First-principles data

According to B3LYP-D4/C-PCM, the first transition state in the aqueous cleavage of the Si-As bond of SiH2(OH)-AsH2 (a cluster model of arsenic-doped silicon) by OH⁻ with N(CH3)4⁺ (3 further explicit waters, etchant at 1 mol/L, its parts already together, associative path; at this point: Si-O forms and H transfer) has a Si–As(leaving group) distance of 2.403 Å, a magnitude of the imaginary wavenumber of 444 cm-1, a forming Si–O bond distance of 2.131 Å and an entering group–reaction centre–leaving group angle of 85 degrees.

At the B3LYP-D4/C-PCM level, the first intermediate in the aqueous cleavage of the Si-As bond of SiH2(OH)-AsH2 (a cluster model of arsenic-doped silicon) by water (helped by NH3) (3 further explicit waters, etchant at 1 mol/L, associative path; at this point: adduct) shows a Si–As(leaving group) distance of 2.714 Å.

According to B3LYP-D4/C-PCM, the second transition state in the aqueous oxidation of the Si-As bond of SiH2(OH)-AsH2 (a cluster model of arsenic-doped silicon) by H2O2 with NH3 (3 further explicit waters, etchant at 1 mol/L, its parts already together, multistep oxidation; at this point: As-O forms, Si-As breaks, O-O breaks and H transfer) has a Si–As(leaving group) distance of 2.605 Å and a magnitude of the imaginary wavenumber of 409 cm-1.